{"formula": "cubic MoSrF6", "sg": "Fm-3m, No. 225", "case": "neutral Mo vacancy, supercell size: 32 atoms", "xc": "r2SCAN+rVV10", "remark": "doubtful: the run may have ended in a false, metastable or unconverged electronic or spin state", "electron spin polarization in an energy window around E_F [%]": 99.98, "net μ_spin per cell [μ_B]": 2, "largest on-site spin moment [μ_B]": 0.844}
{"formula": "TiCr3Te8", "sg": "R-3m", "xc": "r2SCAN+rVV10", "remark": "doubtful: differences from other cells or methods may come from unequal k-meshes, smearings or other settings", "electron spin polarization in an energy window around E_F [%]": 31.46}